Simulation summary

formula; system; functional; remark; atomic s spin population ρs in the PAW sphere [electrons]; p spin population ρp inside the atom's PAW sphere [electrons]; net spin of d character in the atom's projector augmented-wave sphere [electrons]
amorphous InGaZnO4; "Zn atom (neighbours O at 1.92 and 2.00 Å; nearest metal Zn at 2.74 Å; 1.84 Å from the defect) with the most spin in its sphere at an O vacancy (charge +1; the missing O was bonded to 1 Ga and 2 Zn; nearest metals Zn at 1.8 Å, Zn at 2.6 Å, Ga at 3.5 Å, Zn at 3.6 Å and Zn at 3.6 Å)"; LAK on r2SCAN geometries; "a learned potential made the glass; it may ionize in a larger cell; this form is never the stable one in HSE06"; 0.161; 0.067; -0.004